1. amorphous InGaZnO4 of low density (5.24 g/cm³), Zn atom (bonded to 4 O; 3.88 Å from the defect) at interstitial H (charge -1; as a hydroxyl; nearest metals In at 2.5 Å, In at 2.7 Å, Zn at 2.8 Å, In at 2.8 Å and In at 3.1 Å): LAK on r²SCAN geometries (remark: such values missed their lab check; a learned potential made the glass; metals trap two of the electrons, and in HSE06 such forms are almost never as stable as charge +1; includes a lasting rearrangement of the glass) ⁶⁷Zn C_Q -29.2 MHz